A (100) film of Ag4In5 (about 10 Å thick, with Sn for the outermost In) was studied in PBEsol, where its E_vac − EF equals 4.2 eV.

A (100) slab of CoPSe (No. 14) (5.5 Å slab) was studied in BEEF-vdW, where its E_vac − EF equals 5.1 eV.

A (010) slab of La₆SbBi₅ (No. 12) (20.8 Å slab) was studied in HSE12s, where its E_vac − EF equals 3.7 eV.

A (101̄0) slab of Mg₂Ga (No. 155) (4.6 Å slab) was studied in PBEsol, where its E_vac − EF equals 3.8 eV.

A (010) slab of Ti₆WIr₅ (No. 65) (6.4 Å slab) was studied in r2SCAN, where its E_vac − EF equals 4.5 eV.

A (101̄0) slab of WRu₅ (No. 189) (12.2 Å slab) was studied in r2SCAN, where its E_vac − EF equals 4.4 eV.

Within LDA, a (112̄0) slab of AgAl₆ (No. 166) (7.2 Å slab) is found to have an E_vac − EF of 4.2 eV.

A slab cut parallel to the (110) plane of MgLaNiAl (~8 Å thick, indexed on the ordered crystal's axes, outermost Al replaced by Tl) was studied in PBEsol, where its E_vac − EF equals 4.0 eV.

A (101) slab of IrRh₄Al₅ (No. 123) (11.7 Å slab) was studied in LDA, where its E_vac − EF equals 4.2 eV.

The (100) surface of BaMg2Sn2 (P4/nmm) (4.9 Å film) was studied in HSE06, where its E_vac − EF equals 3.2 eV.

A (100) slab of VZnGa₂ (No. 119) (5.4 Å slab) was studied in PBEsol, where its E_vac − EF equals 4.4 eV.

Within HSE06, the (100) surface of Zr2Rh2Ag (P4/mbm) (7.5 Å film) is found to have an E_vac − EF of 3.6 eV.